Calculated properties

Task: estimate the r2SCAN result for Ca2PbZrO6 (R3).
Answer: bulk modulus 126 GPa

Q: What does r2SCAN give for Ca18Ac9P8NBr36 (P3m1)?
A: The bulk modulus is 14 GPa.